DFT results

Compound	Symmetry	System	Method	Remark	Result
ordered Hf0.5Zr0.5O2	Pc	tantalum-nitrogen pair (Ta(Hf)–N(O)), ordered alloy, lowest-energy configuration for each charge state	hybrid DFT (HSE06)	the supercell may bias an open shell's anisotropy; not checked against measurements	lowest principal value of the elastic dipole (positive if it expands the crystal) (charge -1, Fermi level at the valence band top) -2.4 eV; middle principal value of the elastic dipole (positive if it expands the crystal) (charge -1, Fermi level at the valence band top) 3.1 eV; highest principal value of the elastic dipole (positive if it expands the crystal) (charge -1, Fermi level at the valence band top) 4.3 eV
monoclinic hafnium dioxide	P21/c	niobium-lutetium pair (Nb(Hf)–Lu(Hf)), ground-state configuration in each charge state	DFT (r2SCAN)	the supercell may bias an open shell's anisotropy; not checked against measurements	lowest principal value of the elastic dipole (positive if it expands the crystal) (charge -1, Fermi level at the valence band top) 2.5 eV; middle principal value of the elastic dipole (positive if it expands the crystal) (charge -1, Fermi level at the valence band top) 3.8 eV; highest principal value of the elastic dipole (positive if it expands the crystal) (charge -1, Fermi level at the valence band top) 7.9 eV
elemental silicon	-	tellurium-bismuth pair (Te(Si)–Bi(Si)), ground-state configuration in each charge state	DFT (r2SCAN)	-	lowest principal value of the elastic dipole (positive if it expands the crystal) (charge 0) 14.2 eV; middle principal value of the elastic dipole (positive if it expands the crystal) (charge 0) 14.2 eV; highest principal value of the elastic dipole (positive if it expands the crystal) (charge 0) 18.1 eV
monoclinic zirconium oxide	P21/c	palladium in an interstitial position (Pd(i)), ground-state configuration along the migration path	DFT (PBEsol)	not checked against measurements	lowest principal value of the elastic dipole (positive if it expands the crystal) (charge +2, Fermi level at the valence band top) 5.3 eV; middle principal value of the elastic dipole (positive if it expands the crystal) (charge +2, Fermi level at the valence band top) 13.9 eV; highest principal value of the elastic dipole (positive if it expands the crystal) (charge +2, Fermi level at the valence band top) 14.0 eV
4H-carborundum	P63mc	carbon-arsenic pair (C(i)–As(Si)), ground-state configuration in each charge state	DD-r2SCAN	not checked against measurements	lowest principal value of the elastic dipole (positive if it expands the crystal) (charge -1, Fermi level at the valence band top) 10.1 eV; middle principal value of the elastic dipole (positive if it expands the crystal) (charge -1, Fermi level at the valence band top) 14.0 eV; highest principal value of the elastic dipole (positive if it expands the crystal) (charge -1, Fermi level at the valence band top) 39.4 eV
gallium mononitride	-	phosphorus-iron pair (P(N)–Fe(Ga)), ground-state configuration in each charge state	DD-r2SCAN	not checked against measurements	lowest principal value of the elastic dipole (positive if it expands the crystal) (charge -1, Fermi level at the valence band top) 20.0 eV; middle principal value of the elastic dipole (positive if it expands the crystal) (charge -1, Fermi level at the valence band top) 21.1 eV; highest principal value of the elastic dipole (positive if it expands the crystal) (charge -1, Fermi level at the valence band top) 21.2 eV
α-Al2O3	R-3c	Si on Al's site next to Zn on Al's site, in its lowest form at each charge	hybrid DFT (HSE06)	not checked against measurements	lowest principal value of the elastic dipole (positive if it expands the crystal) (charge 0) 2.9 eV; middle principal value of the elastic dipole (positive if it expands the crystal) (charge 0) 3.3 eV; highest principal value of the elastic dipole (positive if it expands the crystal) (charge 0) 3.3 eV
α-quartz SiO2	P3221	Zr on Si's site next to Zr on Si's site, in its lowest form at each charge	DFT (r2SCAN)	the pair may not be bound; not checked against measurements	lowest principal value of the elastic dipole (positive if it expands the crystal) (charge 0) 5.5 eV; middle principal value of the elastic dipole (positive if it expands the crystal) (charge 0) 6.2 eV; highest principal value of the elastic dipole (positive if it expands the crystal) (charge 0) 16.6 eV